First-principles data

DFT (PBE) predicts that GeSi2O6 (C2) (+1.6% strain applied along the [001] axis) has a calculated direct gap Eg,dir of 4.722 eV. GW (G₀W₀@PBE) gives gold(I) sulfide (Pn-3m) a calculated direct gap Eg,dir of 2.909 eV. DFT (PBEsol) gives GaBP2 (P-4m2) a calculated direct gap Eg,dir of 0.618 eV. DFT-LDA predicts that lanthanum oxide (P-3m1) (ε_biax = +2.4% in the (10-10) plane, all other strains zero) has a calculated direct gap Eg,dir of 3.819 eV. When La2O3 (C-form, Ia-3) is measured, the optical gap is 5.6 eV (film, onset of strong absorption, UV absorption edge).